In-site As near the HfO2/InAs(001) interface with indium-terminated InAs, 6.7 Å into the InAs from interface 2, the lower cation-terminated (001) face of InAs against HfO2, at a site bonded to 4 As | r2SCAN (remark: one site in one model; one charge is only metastable; the same calculation in HSE06 missed its lab check) | ε(+2/+1) − E_VBM, InAs: 0.06 eV | ε(+1/0) − E_VBM, InAs: 0.36 eV